Calculated properties

SevenNet-l3i5 (machine-learned potential) gives ZrN (P6_3/mmc) (ε = +1% along [0001], all other strain components zero) (remark: without LO-TO splitting) a maximum zone-center phonon frequency (no LO-TO splitting) of 720 cm⁻¹.